Calculated properties

Pt2Co2SiGe (P4mm); SevenNet-l3i5 (machine-learned potential); bulk modulus: 204 GPa
Mn3SnN (Pm-3m); DFT (LDA); density of states within about 0.4 eV of the Fermi level: 0.974 states/eV per atom; spin polarisation near the Fermi level: -26.28 %; largest spin moment on one atom: 0.760 μB [experiment: Mn3SnN (T1 tetragonal (c/a > 1)): ordered moment 3.5 μB (for Mn, Mn(III) site, approximate, preliminary data, neutron diffraction)]
Cd4ZnO5 (R3m), (11-20) surface, 7.0 Å film; DFT-HSE06 (remark: doubtful: it includes the strain energy of another functional's geometry); surface energy: 0.73 J/m²
Mo12PtAg2Al (P2/m), v(Mo)^0 defect (next to 2 Ag, 1 Al, 10 Mo and 1 Pt), 32-atom cell, from the pure elements; DFT-PBEsol; formation energy: 2.76 eV